DFT results

wurtzite GaN, Ge at the Ga position neighboring a H interstitial, net spin 1 μB at charge +1 and 0 μB at charge 0, in a metastable form at charge +1
functional: r²SCAN
remark: one charge is never the lowest (negative U); the pair isn't bound at some charges; this method missed its lab check
trap level Et − Ev (0/+1): 0.76 eV
trap depth Ec − Et (0/+1): 1.61 eV

amorphous InGaZnO4 quenched at 270 K/ps, O atom (of a hydroxyl; neighbours Zn at 1.99 Å (which has 4 O), In at 2.17 Å (6 O), In at 2.45 Å (6 O); H at 1.006 Å; 1.01 Å from the defect) at interstitial H (charge -1; as a hydroxyl; nearest metals Ga at 2.5 Å, Zn at 2.6 Å, Zn at 2.7 Å, In at 2.7 Å and Zn at 2.8 Å)
functional: HSE06 on r2SCAN geometries
remark: such values missed their lab check; a learned potential made the glass; it may ionize in a larger cell; metals trap two of the electrons, and in HSE06 such forms are almost never as stable as charge +1; includes a lasting rearrangement of the glass
¹⁷O C_Q: -3.95 MHz
ηQ: 0.53

pristine (0001) face of the α polymorph of Al2O3, ordered monolayer of the thiol C11H25NS (R-SH → RS* + H*, R = 11-aminoundecyl, H* on a surface anion), 5.11 molecules per nm², 1 per cell
functional: rev-vdW-DF2
remark: this kind of calculation missed its lab check; such changes were mostly too negative
ΔΦ (vacuum level shift, no band bending): 0.14 eV

bare Ru(0001), reaction HfCp(NMe2)3 → C11H22HfN3* + H* (by C-H scission; HfCp(NMe2)3 = (cyclopentadienyl)tris(dimethylamido)hafnium) at a full inhibitor layer of iodoethane (bound by EtI → C2H4* + I* + ½ H2; 2.5 per nm²), 1.57 nm² cell
functional: r2SCAN+rVV10
remark: not checked against measurements; an unconfirmed saddle
apparent barrier (transition state vs. separated reactants): -0.11 eV
activation barrier from the adsorbed state: 0.83 eV
shift of the transition-state energy by the inhibitor, inhibited less uninhibited surface, each at its best site: 2.94 eV

acetone adsorbed on Si(100)-(2×1), with one Cl on each dimer atom, coverage 0.85 per nm², reacted: its O on 1 Si, 1 of its C on 1 Si, inserted into a surface bond, and in the surface 1 Si-Si bond opened
functional: ωB97M-V//r2SCAN+rVV10
remark: not checked against measurements; other products may be lower
reactive adsorption energy relative to the gas-phase molecule (negative = exothermic): -0.92 eV

single Mo impurity atom in a borosilicate glass of composition four B to 15 Si, charge 0, mean over cells
functional: r²SCAN
remark: the glass is a bond-switching model
QTAIM charge of Mo at the start of migration: 1.01 e
M_tot at the migration IS: 4 μ_B
nearest-neighbour distance of Mo in the initial state of migration: 1.98 angstrom
strain energy of the amorphous host at the initial state of the hop: 6.16 eV

NaCl-type BaO
functional: HSE06 on r2SCAN+rVV10 geometries
computed band gap Eg: 3.3 eV
experimental value: band gap = 4.2 eV (single crystal)

glassy Ga2O3, O atom (bonded to 3 Ga; 3.55 Å from the defect) at interstitial H (charge +1; as a hydroxyl; nearest metals Ga at 2.4 Å, Ga at 2.5 Å, Ga at 2.5 Å, Ga at 2.7 Å and Ga at 2.8 Å)
functional: HSE06 on r2SCAN geometries
remark: such values missed their lab check; a learned potential made the glass
¹⁷O C_Q: 7.09 MHz